Calculated properties

PBEsol+U gives a Se-for-S substitution (Se<sub>S</sub>) in Np<sub>4</sub>SO<sub>3</sub> (Pm-3m) (site fraction 1/4) a net spin magnetisation per cell of 66.26 μ_B and a maximum local spin moment of 3.536 μ_B.
DFT-PBEsol gives the (001) surface of CrIrCo2 (Cmcm) (6.0 Å film) (remark: doubtful) a density of electronic states g(E) within roughly 0.2 eV on either side of the Fermi level of 0.959 states/eV per atom, a spin polarization ratio near the Fermi energy of -26.52 % and a maximum local spin moment of 1.809 μ_B.
DFT-PBEsol predicts that a (11-20) film of MgCd2HgTe4 (about 9 Å thick, with Se for the outermost Te) has a VBM depth below vacuum of 5.5 eV.
DFT-r2SCAN gives a neutral K vacancy (V<sub>K</sub>) (8-fold site) in K<sub>2</sub>NaBP<sub>2</sub> (C2/m) (36-atom host supercell) an average nearest-neighbor outward relaxation at the defect site of 0.018 Å and a maximum host-atom displacement of 0.326 Å.
HSEsol predicts that a 2D sheet of Bi<sub>2</sub>SbGaTe<sub>6</sub> has a VBM depth below vacuum of 5.4 eV.
PET-MAD-S 1.6 (machine-learned potential) gives a Ta<sub>5</sub>W<sub>4</sub>Cu(110) slab (P4/mmm) (slab thickness = 9.1 Å) a surface energy per unit area of 2.9 J/m2.
DFT-PBEsol gives NaTmS2O8 (P21/m) an a-axis length of 4.675 Å, a b lattice parameter of 6.868 Å, a lattice parameter c of 9.671 Å, a mass density of 4.142 g/cc, an average nearest-neighbour interatomic distance of 1.613 Å and a lattice parameter β (conventional cell) of 97.37 degrees.
HISS gives a Ba<sub>2</sub>Pt<sub>3</sub>Zn<sub>6</sub>(10-10) slab (P-62m) (slab thickness = 13.5 Å) (remark: doubtful: it includes the strain energy of another functional's geometry) a surface energy per unit area of 0.7 J/m2.
DFT-HSE06 predicts that double perovskite MgLa<sub>2</sub>PtO<sub>6</sub> has a theoretical energy band gap of 4.0 eV.
SCAN+rVV10 predicts that ordered Cs<sub>0.5</sub>K<sub>0.5</sub>O (C2/c) has a theoretical widest DOS gap near the Fermi level E<sub>F</sub> of 2.418 eV and a theoretical E<sub>LUMO</sub> − E<sub>HOMO</sub> of 2.418 eV.
DFT-PBEsol predicts that Ni<sub>4</sub>ZnO<sub>8</sub> (R-3m) (remark: not the ground state) has a maximum local spin moment of 1.334 μ_B.
DFT-PBEsol gives the (100) surface of CaCuSn (P4/nmm) (8.9 Å film) a surface energy per unit area of 0.9 J/m2.
EV93 predicts that a vanadium-for-Ti substitution in SrTiF<sub>6</sub> (Fm-3m) (site fraction 1/4) has a net spin magnetisation per cell of 1 μ_B and a maximum local spin moment of 0.996 μ_B.
DFT-r2SCAN predicts that a neutral Pd antisite on the La site (Pd<sub>La</sub>) (8-fold site) in La<sub>2</sub>PdGe<sub>2</sub> (C2/m) (30-atom host supercell) has an average nearest-neighbor outward relaxation at the defect site of 0.004 Å and a maximum host-atom displacement of 0.246 Å.
EAM (force field) predicts that the (11-20) surface of Ag5Al (P-3m1) (8.7 Å film) has a surface energy per unit area of 1.1 J/m2.
DFT-HSE06 predicts that a neutral native P interstitial (P<sub>i</sub>) in In<sub>2</sub>BPAs<sub>2</sub> (Imm2) (30-atom host supercell) has a density of electronic states g(E) within roughly 0.4 eV on either side of the Fermi level of 0.091 states/eV per atom.
DFT-r2SCAN gives a S-for-Sb substitution (S<sub>Sb</sub>) in In<sub>4</sub>N<sub>2</sub>PSb (Amm2) (site fraction 1/4) a density of electronic states g(E) within roughly 0.4 eV on either side of the Fermi level of 0.125 states/eV per atom.
PET-OMAD-S (machine-learned potential) predicts that the (110) surface of TiMo3 (Fm-3m) (8.8 Å film) has a surface energy per unit area of 2.7 J/m2.
DFT-r2SCAN gives a neutral Zn vacancy (V<sub>Zn</sub>) in Sc<sub>4</sub>IrNi<sub>2</sub>Zn (R-3m) (32-atom supercell, elemental reference states) a formation energy E<sub>f</sub> of 1.0 eV.
DFT (LDA) predicts that a TiAuAl(110) slab (F-43m) (slab thickness = 8.5 Å) has a theoretical energy band gap of 0.0 eV.
HISS gives PtPd<sub>5</sub>Cu<sub>6</sub> (C2/m) a density of electronic states g(E) within roughly 0.4 eV on either side of the Fermi level of 0.342 states/eV per atom.
DFT-r2SCAN gives a Pd-for-Co substitution (Pd<sub>Co</sub>) in Ta<sub>2</sub>Co (I4/mcm) (site fraction 1/8) an a-axis length of 6.126 Å, a lattice parameter c of 4.973 Å, an average distance from the dopant site to its 10 nearest neighbors of 2.652 Å and a lattice volume change on a per-atom basis of 1.701 %.
HISS predicts that MoCrC<sub>2</sub> (P-3m1) has a density of electronic states g(E) within roughly 0.4 eV on either side of the Fermi level of 0.331 states/eV per atom.
DFT-PBEsol predicts that SrTa2O6 (C2/m) has a K<sub>0</sub> of 100 GPa.
MS-PBEl predicts that a neutral native Mg interstitial (Mg<sub>i</sub>) in MgYZn<sub>4</sub> (P6/mmm) (36-atom host supercell) has a density of electronic states g(E) within roughly 0.4 eV on either side of the Fermi level of 0.445 states/eV per atom.
DFT-PBEsol gives Y<sub>8</sub>CoCu<sub>3</sub>S<sub>4</sub> (Cm) an E<sub>f</sub> of -1.2 eV/atom.
DFT-r2SCAN predicts that Ag<sub>2</sub>SiTe<sub>3</sub> (Cmc2<sub>1</sub>) has an atomic volume of 30 Å³/atom.
DFT-PBEsol gives the (101) surface of Pt4GaSn (P4/mmm) (6.8 Å film) a surface energy per unit area of 0.9 J/m2.
vdW-DF-C09 gives La<sub>2</sub>FeAlC (P4/mmm) a theoretical energy band gap of 0.0 eV.
DFT-PBEsol predicts that ordered PdNiSn<sub>0.5</sub>Ge<sub>0.5</sub> (P-1) has a K<sub>0</sub> of 163 GPa.
DFT-PBEsol gives Cd substituting for Hg (site 2 of 2) in Hg2Zn3Se4Te (Cm) (1 in 6) a substitution energy of -0.7 eV.
r2SCAN+D3(BJ) gives SnPtTa<sub>4</sub>Te<sub>12</sub> (P-1) an atomic volume of 28 Å³/atom.